step Al(CH₃CH(CH₂)CH₃)2(EtCp)* ⟶ Al(CH₃CH(CH₂)CH₃)2* + (EtCp)* over Al-terminated Ni₂Al₃(101̄1) by harmonic transition-state theory on RPBE//rev-vdW-DF2 → common logarithm of the rate constant of the back reaction in s⁻¹ per site, at 300 °C and unit coverages 6.0, log₁₀ of the surface reaction probability per collision from the gas phase at 300 °C -5.2
the reaction SiH2F* → SiH2* + F* on Ni/Si-terminated NiSi(010) (axes b < a < c) by harmonic transition-state theory on optB88-vdW//rev-vdW-DF2 (remark: the same calculation in rev-vdW-DF2 missed its lab check on barriers) → common logarithm of the rate constant of the back reaction in s⁻¹ per site, at 300 °C and unit coverages 4.9
splitting of SiH₃CH₃* into CH₃* and SiH₃* on the silicon-terminated (101̄2) face of NbSi₂ already carrying 5.2 adsorbed iodine atoms per square nanometer, slab area 1.53 × 10⁻¹⁴ cm² per cell by harmonic transition-state theory on RPBE//rev-vdW-DF2 (remark: the layer rearranges into a higher form than its reference, and a lower one may exist; an adsorbed state may be short-lived; the surface itself rearranges; a lower path, on which other bonds change too, may exist) → common logarithm of the rate constant of the back reaction in s⁻¹ per site, at 300 °C and unit coverages -11.2
hydrogen transfer to the surface (SiH₂I₂* → SiHI₂* + H*) on Si-terminated C54-TiSi₂(111) with an initial I adatom density of 5.9 nm⁻², slab area 1.36 × 10⁻¹⁴ cm² per cell by harmonic transition-state theory on RPBE//rev-vdW-DF2 (remark: the surface itself rearranges; the layer rearranges into a higher form than its reference, and a lower one may exist; the layer has a lower arrangement that the search missed; only an estimate, as no saddle converged) → common logarithm of the rate constant of the back reaction in s⁻¹ per site, at 300 °C and unit coverages 4.4